We ran r2SCAN on the neutral point defect N_i in Zr6CO in R32 (32-atom supercell) and found that its largest displacement magnitude among host-lattice atoms is 0.091 Å.
When InAl3Sb4 in Cm is calculated with PET-OMAD-S (machine-learned potential), the atomic volume is 30 Å3/atom.
When Ir3Cu2(10-11) in R-3m (6.9 Å thick film) is calculated with BEEF-vdW, the WF is 5.2 eV.
When LaAuCuGa2 in Cmme is calculated with HISS, the DOS within ~0.4 eV of E_F is 0.418 states/eV per atom.
We ran GAM on TlCuBiCl6(100) in C2 (13.8 Å thick film) (remark: doubtful: it includes the strain energy of another functional's geometry) and found that its specific surface energy is 0.2 J/m2.
When 3R-calcium digermanide(11-20) (3.9 Å thick film) is calculated with r2SCAN, the DOS within ~0.2 eV of E_F is 0.370 states/eV per atom.
We ran HSEsol on Mg2CdY3Cu3 in Amm2 and found that its calculated energy band gap is 0.0 eV.
When HfNiGe2 in P4/nmm is calculated with r2SCAN, the DOS within ~0.4 eV of E_F is 0.585 states/eV per atom.
We ran HSE12 on Cr substituting for Mn in MnCo2 in Fd-3m (1 in 8) and found that its DOS within ~0.4 eV of E_F is 0.308 states/eV per atom, its near-E_F spin polarization is -25.38 %, its total magnetization of the cell is 65.8 μ_B and its maximum local spin moment is 4.251 μ_B.
We ran r2SCAN+rVV10 on HfZr3Co4Ni4In4 in P-43m (remark: doubtful: it includes the strain energy of another functional's geometry) and found that its HfCoNiIn–ZrCoNiIn mixing energy (F-43m endmembers as reference) is 0.136 meV per atom.
When the point defect P_N (site 2 of 3) in ScHf5N5 in P-1 (site fraction 1/15) is calculated with vdW-DF-cx, the DOS within ~0.4 eV of E_F is 0.329 states/eV per atom.
When a neutral Al-on-Zr antisite (site 5 of 5) in Zr12AgAl3 in P4/mmm (32-atom cell) is calculated with HSE06, the DOS within ~0.4 eV of E_F is 0.760 states/eV per atom.